First-principles data

With DFT-r2SCAN, we obtain for AlNbO4 (aluminum niobate) (#30) (remark: without LO-TO splitting) a highest Γ-point phonon frequency of 883 cm-1.